First-principles data

| crystal | space group | theory | remark | surface energy [J m⁻²] |
|---|---|---|---|---|
| Cd6GaCr16GeAsS31(001) | #8 | r2SCAN | may be polar | 0.78 |
| orthorhombic-I HfO2(110) | - | r2SCAN | - | 1.69 |